Calculated properties

monoclinic NaClF₂ (C2/m) was studied in r2SCAN meta-GGA, where its ΔHf equals -1.74 eV per atom.